According to PBEsol, W2MoCo2Ni7 in C2/m (biaxially strained by -1.5% in the (010) plane) has a DOS within ~0.4 eV of E_F of 1.013 states/eV per atom, an elastic strain energy of 6.992 meV/atom and a mean in-plane normal stress in the tension-positive convention of -6.493 GPa.

At the HISS level, Mo5Ge3 in I4/mcm (+1.5% [001] uniaxial strain) shows a DOS within ~0.4 eV of E_F of 0.486 states/eV per atom.

According to r²SCAN+D3(BJ), Bi8TeSe3P2 in Pm has a DOS within ~0.4 eV of E_F of 0.335 states/eV per atom.

At the rMGGAC level, Mo2Re2S5TeSe2 in Pm shows a DOS within ~0.4 eV of E_F of 0.416 states/eV per atom.

According to PBEsol, MnIr3 in I4/mmm (120° spiral magnetic order) has a DOS within ~0.4 eV of E_F of 0.935 states/eV per atom, a largest local magnetic moment (spin contribution) of 2.360 Bohr magnetons and an E − E(FM start) of -34.69 meV per Mn atom.

At the LDA level, Ta3Co7RuAl in P3m1 shows a DOS within ~0.4 eV of E_F of 1.318 states/eV per atom, a near-E_F spin polarization of -5.91 % and a largest local magnetic moment (spin contribution) of 0.298 Bohr magnetons.

At the PBEsol level, HfZr6In in Amm2 (remark: doubtful: it relaxed to a cell whose proportions differ from the given one's by over 8%) shows a DOS within ~0.4 eV of E_F of 1.217 states/eV per atom and a relative energy E_rel (reference: P4/mmm ordering) of 6.504 meV/atom.

According to r2SCAN, Co3Al2Si in P4/mmm (spins alternating (100) planes) has a DOS within ~0.4 eV of E_F of 0.325 states/eV per atom, a largest local magnetic moment (spin contribution) of 0.754 Bohr magnetons and a total energy with respect to the ferromagnetically initialised solution of 12.07 meV per Co atom.

At the vdW-DF-C09 level, Hf3Ru2Ni in I4/mmm (I4/mmm order with 56% unlike pairs) shows a DOS within ~0.4 eV of E_F of 0.606 states/eV per atom.

At the r²SCAN+D3(BJ) level, InSb2Se4 in Cm (ordered R3m structure) shows a DOS within ~0.4 eV of E_F of 0.371 states/eV per atom and a ΔE relative to the C2/m ordered structure (40% unlike pairs) of 15.70 meV/atom.

At the PBEsol level, BaLa5S8 in I-4 shows a DOS within ~0.4 eV of E_F of 0.575 states/eV per atom, a shear modulus (VRH average) of 38.71 GPa, a polycrystalline Young's modulus (Hill) of 99.49 GPa, a c11 of 136.5 GPa, a c12 of 47.89 GPa and a c13 of 45.50 GPa.

At the SOGGA level, MoNbSeTe3 in P3m1 (lattice fixed to that of MoVSeTe3) shows a DOS within ~0.4 eV of E_F of 0.559 states/eV per atom and a largest local magnetic moment (spin contribution) of 0.004 Bohr magnetons.

At the PBEsol level, LaFeSe3 in Pnma (spins antiparallel between neighbouring (110) planes) shows a DOS within ~0.4 eV of E_F of 0.854 states/eV per atom, a largest local magnetic moment (spin contribution) of 2.897 Bohr magnetons and an energy relative to the ferromagnetically initialized state of 23.63 meV per Fe atom.

According to vdW-DF-cx, TaIrGe in P-43m has a DOS within ~0.4 eV of E_F of 0.450 states/eV per atom.

According to PBEsol, Ta5Al6 in Cmmm has a DOS within ~0.4 eV of E_F of 0.512 states/eV per atom.

According to rSCAN, Ni3AuSn2 in P3m1 has a DOS within ~0.4 eV of E_F of 0.629 states/eV per atom.

At the LDA level, Co3Ni3Ge2Si4 in Pm (at 4 GPa) (remark: doubtful: the average over energy may be far from the value at the Fermi level itself, and can even change the other way) shows a DOS within ~0.4 eV of E_F of 0.522 states/eV per atom.

At the LDA level, Ni5Al6 in Immm shows a DOS within ~0.4 eV of E_F of 0.399 states/eV per atom.

At the r2SCAN level, Ga5BP4Sb2 in P3m1 shows a DOS within ~0.4 eV of E_F of 0.114 states/eV per atom.

At the WC level, In4Al2N3P3 in P3m1 shows a DOS within ~0.4 eV of E_F of 0.079 states/eV per atom.

At the PBEsol level, BaCaY2O8 in Cm shows a DOS within ~0.4 eV of E_F of 0.799 states/eV per atom.

At the BLYP level, Ti2Ru2CoCuAl2 in I-4 shows a DOS within ~0.4 eV of E_F of 0.480 states/eV per atom.

At the r2SCAN level, Pd4Cu3Ga in Cmmm (Cmmm order with 33% unlike pairs) shows a DOS within ~0.4 eV of E_F of 0.242 states/eV per atom.

At the SCAN+rVV10 level, Sr3Sc2ZrO9 in P-3m1 shows a DOS within ~0.4 eV of E_F of 0.722 states/eV per atom.